crystal  symmetry  case  functional  remark  result
freestanding HfO2 membrane with (110) faces and 8 cation layers, derived from the polar oIII polymorph (Pca2_1)  -  top and bottom surfaces each with 5 adsorbed H2O per 36 Å² cell, polar direction c  r2SCAN+rVV10  not checked against measurements; some molecules are loosely bound and turn easily; sensitive to the arrangement of H  expansion (+) or contraction (−) of the 1–2 cation layer spacing relative to bulk (numbering starts at the face with the higher vacuum level) 0.8 %; expansion (+) or contraction (−) of the 2–3 cation layer spacing relative to bulk (numbering starts at the face with the higher vacuum level) -0.9 %; expansion (+) or contraction (−) of the 3–4 cation layer spacing relative to bulk (numbering starts at the face with the higher vacuum level) 1.3 %; expansion (+) or contraction (−) of the 4–5 cation layer spacing relative to bulk (numbering starts at the face with the higher vacuum level) -0.7 %; expansion (+) or contraction (−) of the 5–6 cation layer spacing relative to bulk (numbering starts at the face with the higher vacuum level) 1.3 %; expansion (+) or contraction (−) of the 6–7 cation layer spacing relative to bulk (numbering starts at the face with the higher vacuum level) -1.0 %
α-cristobalite SiO2(101) surface with 4.9 single silanol groups per nm²  -  adsorbed product of the step O-Hf(C5H5)(NMe2)2* + MeOH → O-Hf(C5H5)(NMe2)(OMe)* + HNMe2 (earlier: HfCp(NMe2)3 binds at O-H and loses NMe2 as HNMe2), surface coverage 0.61 nm⁻²  r2SCAN on r2SCAN+rVV10 geometries  the product may have lower forms  vacuum-level shift upon adsorption (vs. the adsorbate-free surface) -0.58 eV
non-crystalline In–Ga–Zn oxide with [In]:[Ga]:[Zn] = 3:1:1  -  O atom (bonded to 3 In; 1.73 Å from the defect) at interstitial H (charge -1; as a hydroxyl; nearest metals In at 2.4 Å, In at 2.5 Å, In at 2.9 Å, Ga at 2.9 Å and Ga at 3.3 Å)  LAK on r2SCAN geometries  such values missed their lab check; a learned potential made the glass; metals trap two of the electrons, and in HSE06 such forms are almost never as stable as charge +1; the sign means little, as η is near 1  NQCC C_Q for ¹⁷O 1.28 MHz
one Si atom replacing one Al atom 1.1 Å under the Al-terminated (110) face of Al3Ta  -  -  RPBE on rescaled rev-vdW-DF2 geometries  the same calculation in rev-vdW-DF2 missed its lab check on pure metals  Si-for-Al substitution energy vs. solid silicon and aluminum 0.16 eV; energy of segregation from the corresponding site 4.0 Å deep to this site (negative if favorable) 0.01 eV
non-crystalline In–Ga–Zn oxide with [In]:[Ga]:[Zn] = 2:1:2  -  Zn atom (neighbours O at 1.93, 1.98 and 1.98 Å; nearest metal Ga at 2.85 Å; 1.85 Å from the defect) with the most spin in its sphere at an O vacancy (charge +1; the missing O was bonded to 1 In, 1 Ga and 1 Zn; nearest metals Zn at 1.8 Å, In at 1.9 Å, Ga at 2.4 Å, Zn at 3.0 Å and In at 3.3 Å)  LAK on r2SCAN geometries  a learned potential made the glass; this form is never the stable one in HSE06  s-channel spin population in the atom's projector augmented-wave sphere 0.065 electrons; p spin population ρ_p inside the atom's PAW sphere 0.058 electrons; d spin density integrated over the atom's PAW sphere -0.002 electrons
trivanadium silicide (V3Si)  Pm-3n, cubic  antisite disorder, long-range order parameter S = 0.75, with 1 fully ordered and 0 fully disordered  r2SCAN on PBEsol geometries  -  g(E_F), electronic density of states per atom at the Fermi level 0.92 states/(eV atom); ΔE per atom with respect to the ideal crystal 0.088 eV atom⁻¹
β-trisilicon tetranitride  -  boron-oxygen pair (B_Si–O_N), lowest-energy configuration for each charge state  r2SCAN meta-GGA  not checked against measurements  lowest principal elastic dipole moment at charge 0 (positive sign: defect expands the lattice) -14.3 eV; median of the three elastic dipole tensor eigenvalues for the defect with charge 0 (positive when the crystal tends to expand) -8.9 eV; largest eigenvalue of the defect force-dipole tensor at charge 0 (positive when the defect expands the lattice) 1.5 eV
O-vacancy defect near the interface between HfO2 and Si(001)  -  HfO2 on the top face of Si(001), site bonded to 3 Hf in the amorphous HfO2, 6.5 Å from interface 1  r2SCAN meta-GGA  one site in one model; one charge is only metastable; the same calculation in HSE06 missed its lab check  thermodynamic transition level ε(+1/0) relative to the Si valence band maximum 1.14 eV
AlBrI3 adsorbed on Al-terminated Al3Ti(110)  -  -  RPBE//rev-vdW-DF2  the same calculation in rev-vdW-DF2 missed its lab check  formation energy referenced to solid Al and gas-phase HBr, HI and H2 -4.54 eV
polar orthorhombic (Pca21) Hf0.5Zr0.5O2 with Sc on 3.12% of the cation sites and P on 3.12% of the cation sites  -  stress-free, one quasi-random Hf15Zr15ScPO64 cell, single domain, axis 1 the long one and 3 along the polarization as counted from fluorite  r2SCAN+rVV10  not checked against measurements  piezoelectric stress constant e33 -1.36 C/m2; piezoelectric stress constant e31 -1.72 C/m2; piezoelectric stress constant e32 -1.62 C/m2; piezoelectric stress constant e15 -0.21 C/m2; piezoelectric stress constant e24 0.65 C/m2
InGaZnO4 (amorphous, low density, 5.24 g/cm³)  -  Zn atom (bonded to 3 O; to 4 O without the defect; 2.70 Å from the defect) at an O vacancy holding one H (charge +1; as H on metal; the missing O was bonded to 2 Ga and 1 Zn; nearest metals Ga at 1.8 Å, Ga at 2.1 Å, Zn at 2.7 Å, In at 3.6 Å and In at 3.9 Å)  r2SCAN meta-GGA  such values missed their lab check; a learned potential made the glass  zinc-67 quadrupolar coupling C_Q 53.5 MHz; quadrupole asymmetry parameter η 0.25
hydroxylated monoclinic ZrO2(-111), with 4.5 bridging OH per nm²  -  surface Zr atom (bonded to 6 O, and to F of the adsorbate; 1.4 Å below the adsorbate-free surface's top heavy atom; one of 2 alike) beside reacted F2 (split into 2 × F (on Zr)), coverage 0.75 per nm²  r2SCAN+rVV10  other products may be lower  length of the shortest zirconium–oxygen bond 2.07 Å; largest bonded Zr–O distance 2.34 Å; length of the Zr-F bond to the adsorbed species 2.05 Å